First-principles data

According to RPBE//rev-vdW-DF2, the reaction CH3C(CH)O* + O* → CH3C(C)O* + OH* on Mo(321) (remark: not checked against measurements) has a reaction energy with each species adsorbed separately of -0.02 eV.

According to RPBE//r2SCAN+rVV10, the reaction RuCp2 → Ru(C5H5)* + C5H5* (RuCp2 = bis(cyclopentadienyl)ruthenium) on Ru(0001) with a (2×2) overlayer of 0.25 ML O in hcp hollow sites (1.01 nm² cell) (remark: not checked against measurements) has a reaction energy to the adsorbed products relative to the separated reactants (annealed surface) of 1.34 eV.

According to PBE0-D3(BJ) on r2SCAN+rVV10 geometries, the reaction Si-O + H2O → Si-OH + H-O of one molecule with one Si-O bond in amorphous SiO₂ (densified) (lowest found in a search over such bonds) (remark: the same calculation in r2SCAN+rVV10 missed its lab check on reaction energies; the glass is a bond-switching model) has a ΔrE relative to the infinitely separated molecule and glass, negative if exoergic of -0.86 eV.

At the r2SCAN+rVV10//rev-vdW-DF2 level, the reaction CO* → C* + O* on Rh(111) precovered with 4.0 CHC per nm² (1.01 nm² cell) (remark: not checked against measurements; the surface itself rearranges; the layer rearranges into a lower form than its reference; the slab's lower magnetic state isn't used) shows a reaction energy with each species adsorbed separately of 1.69 eV.

At the rev-vdW-DF2 level, the CH₃CH(CH₃)NC(CH₃)NC(CH₂)CH₂* + O* → CH₃CH(CH₂)NC(CH₃)NC(CH₂)CH₂* + OH* step on the (111) surface of Cu (remark: not checked against measurements) shows a reaction energy with each species adsorbed separately of 0.18 eV.

At the RPBE//rev-vdW-DF2 level, the reaction CH3OH* → CH3* + OH* on W(110) (remark: not checked against measurements) shows a reaction energy with each species adsorbed separately of -1.46 eV.

At the RPBE//rev-vdW-DF2 level, the elementary step SiF₃I* + * → SiF₃* + I* on NiSi₂(111) with Si termination (remark: not checked against measurements) shows a reaction energy with each species adsorbed separately of -0.87 eV.

At the HSE06-D3(BJ)//r2SCAN+rVV10 level, the reaction Mo(NMe2)4 → Mo(NMe2)3* + NMe2* (opening one of the surface's Si-Si bonds; Mo(NMe2)4 = tetrakis(dimethylamido)molybdenum) on Si(100)-(2×1):H with one H per dimer atom (1.18 nm² cell) (remark: not checked against measurements) shows an adsorbed-product state energy with respect to the isolated reactants of -0.71 eV.